Calculated properties

| Compound | Symmetry | Method | Crystallographic density Dx [g cm⁻³] | Average distance from each atom to its closest neighbor [Å] | Cell parameter a [Å] | Unit-cell parameter c [Å] | Mean distance between the lead site and the 4 closest atoms [Å] |
|---|---|---|---|---|---|---|---|
| Cu2CoPbSe4 | #121 | r2SCAN meta-GGA | 6.309 | 2.428 | 5.776 | 11.19 | 2.761 |